Simulation summary

Calculations on adsorbed cyclo-CH₂CH₂CH₂CH₂CH₂CH₂ on the Si-terminated (210) surface of TiSi (indexed with b < c < a) with detailed balance with unit sticking on rev-vdW-DF2 (remark: this method missed its lab check on binding energies) yield a log₁₀ of the desorption rate coefficient in s⁻¹ at 200 °C of 9.8, a log₁₀ of the desorption rate coefficient in s⁻¹ at 300 °C of 10.7 and a log₁₀ of the desorption rate coefficient in s⁻¹ at 400 °C of 11.4.